{"formula": "Si_Co in CoSi2(111) (Si termination, depth 0.7 Å)", "xc": "rev-vdW-DF2", "remark": "this method missed its lab check on pure metals; the thin clean slab is slightly more stable with its upper planes slid", "energy to replace one cobalt atom with silicon, using solid silicon and ferromagnetic solid cobalt as reservoirs [eV]": 0.99, "E_seg (vs. equivalent site 3.8 Å deep, negative when this site is preferred) [eV]": -0.90}
{"formula": "B2 YIn", "sg": "Pm-3m", "case": "r2SCAN structure", "xc": "LAK", "Fermi velocity averaged over the Fermi surface [×10⁵ m/s]": 6.42}
{"formula": "hcp Ru(0001) after random deposition of 14.8 O atoms per nm² and a subsequent anneal", "case": "2-sample average, 101 Å² lateral cell", "xc": "r²SCAN", "remark": "not checked against measurements", "k∥-conserving fraction of electron reflection": 0.46, "probability of electron reflection into another band": 0.41}
{"formula": "H_i defect in amorphous In-Ga-Zn oxide, cation ratio In:Ga:Zn = 1:3:2", "case": "site-averaged", "xc": "r²SCAN", "remark": "a learned potential made the glass; not checked against measurements; the RPA puts such levels lower in energy; some of its traps are shallow in r2SCAN, and may ionise in a larger cell", "(+/-) CTL below the CBM [eV]": -0.62, "(+1/-1) charge transition level below the conduction band minimum, after any downhill hop in each charge state [eV]": -0.63}